## clean W(110) surface, reaction Mo(NMe2)4 → C8H23MoN4* + H* (by C-H scission; Mo(NMe2)4 = tetrakis(dimethylamido)molybdenum) at a full inhibitor layer of acetylacetone (enol) (bound by Hacac → C5H7O2* + ½ H2; 2.7 per nm²), lateral cell area 1.48 nm², under 10 Pa of gas
transition-state theory on rev-vdW-DF2//r2SCAN+rVV10 results
remark: not checked against measurements; a product has no bond to the surface, and might desorb; with estimated vibrations
log10 of the reverse rate constant in s⁻¹ (250 °C): 0.5

## amorphous HfO2 with 6.7 OH per nm², reaction [C2H3O2]* + HfCl4 → Cl* + [C2H3O2]HfCl3* at a full inhibitor layer of acetic acid (bound by AcOH + OH* → C2H3O2* + H2O; 6.7 per nm²), less one molecule per cell,, 1.19 nm² cell, gas at 10 Pa
transition-state theory on optB88-vdW//r2SCAN+rVV10 results
remark: not checked against measurements; an unconfirmed saddle; in the adsorbed product the ligand only bridges to the surface; one patch of a glass that a learned potential made; with estimated vibrations
log10 of the reverse rate constant in s⁻¹ (250 °C): 2.1

## clean Ru(0001) surface, reaction CoCp(CO)2 → Co(C5H5)(CO)* + CO* (CoCp(CO)2 = dicarbonyl(cyclopentadienyl)cobalt) at a full inhibitor layer of acetylacetone (enol) (bound by Hacac → C5H7O2* + ½ H2; 2.5 per nm²), less one molecule per cell,, lateral cell area 1.57 nm², under 10 Pa of gas
transition-state theory on r2SCAN+rVV10 results
remark: not checked against measurements; from a constrained structure, not a true saddle; with estimated vibrations
log10 of the reverse rate constant in s⁻¹ (250 °C): 7.6
log10 of the reaction probability per collision (250 °C): 0.0

## clean Mo(110) surface, reaction MoO2(acac)2 → C10H13MoO6* + H* (by C-H scission; MoO2(acac)2 = bis(acetylacetonato)dioxomolybdenum), lateral cell area 1.54 nm², under 10 Pa of gas
transition-state theory on r2SCAN+rVV10 results
remark: this method missed its lab check on sticking probabilities; other bonds change too
log10 of the reverse rate constant in s⁻¹ (250 °C): 4.2
log10 of the reaction probability per collision (250 °C): 0.0

## pristine C54-TiSi2(001), reaction MoO2Br2 → MoO2* + Br* + Br* (in which further bonds part too), lateral cell area 1.57 nm², under 10 Pa of gas
transition-state theory on r2SCAN+rVV10 results
remark: this method missed its lab check on sticking probabilities; a lower path may exist; its electronic state is in doubt; other bonds change too; the slab has a lower form
log10 of the reverse rate constant in s⁻¹ (250 °C): 6.2
log10 of the reaction probability per collision (250 °C): 0.0

## TiN(111), with a full layer of O in the places of the next N, and H on one O in three, reaction O-H* + MoCl5 → O-MoCl4* + HCl at a full inhibitor layer of trimethoxy(propyl)silane (bound by Si(nPr)(OMe)3 + H* → SiC5H13O2* + CH4O; 1.8 per nm²), 1.62 nm² cell, gas at 10 Pa
transition-state theory on optB88-vdW//r2SCAN+rVV10 results
remark: not checked against measurements; each molecule is taken to wait as the bound ion; from a constrained structure, not a true saddle; with estimated vibrations
log10 of the reverse rate constant in s⁻¹ (400 °C): 12.6
log10 of the reaction probability per collision (400 °C): 0.0

## amorphous Si3N4 with 4.3 NH2 and 4.3 NH per nm², reaction [C4H10N]H* + RuO4 → [C4H10N]ORuO2(OH)* at a full inhibitor layer of butylamine (bound by BuNH2 → C4H11N*; 1.7 per nm²), 1.16 nm² cell, gas at 10 Pa
transition-state theory on optB88-vdW//r2SCAN+rVV10 results
remark: not checked against measurements; its edge-sharing tetrahedra may be unusually reactive; its electronic state is in doubt; one patch of a glass that a learned potential made; the slab has a lower form; with estimated vibrations
log10 of the reverse rate constant in s⁻¹ (250 °C): -3.0
log10 of the reaction probability per collision (250 °C): -1.0

## amorphous Al2O3 with 7.2 OH per 100 Å² of surface, reaction O-H* + GaCl3 → O-GaCl2* + HCl, lateral cell area 1.11 nm², under 10 Pa of gas
transition-state theory on ωB97M-V//r2SCAN+rVV10 results
remark: r2SCAN+rVV10 missed its lab check on sticking probabilities; one patch of a glass that a learned potential made; other bonds change too; the saddle covers only part of the step; the slab has a lower form; with estimated vibrations
log10 of the reverse rate constant in s⁻¹ (250 °C): 10.3
log10 of the reaction probability per collision (250 °C): 0.0

## amorphous SiO2 with 4.1 OH per 100 Å² of surface, reaction C4H10O3P* + H* → BuPO3H2 at a full inhibitor layer of butylphosphonic acid (bound by BuPO3H2 + OH* → PC4H10O3* + H2O; 3.4 per nm²), 1.45 nm² supercell
transition-state theory on optB88-vdW//r2SCAN+rVV10 results
remark: r2SCAN+rVV10 missed its lab check on layers' densities and losses; one patch of a glass that a learned potential made; other bonds change too; the slab has a lower form
log10 of the reverse rate constant in s⁻¹ (250 °C): 1.8
Arrhenius activation energy of desorption of the gaseous product (250 °C): 2.86 eV
log10 of the rate constant of desorption of the gaseous product in s⁻¹ (250 °C): -7.1

## bare Cu(111), reaction Hf(OiPr)4 → C12H27HfO4* + H* (by C-H scission; Hf(OiPr)4 = tetraisopropoxohafnium) at a full inhibitor layer of butanethiol (bound by BuSH → C4H9S* + ½ H2; 6.1 per nm²), less one molecule per cell,, 1.48 nm² cell, gas at 10 Pa
transition-state theory on optB88-vdW//r2SCAN+rVV10 results
remark: not checked against measurements; a surface atom is drawn up, over an unknown barrier; an unconfirmed saddle; with estimated vibrations
log10 of the reverse rate constant in s⁻¹ (250 °C): 8.0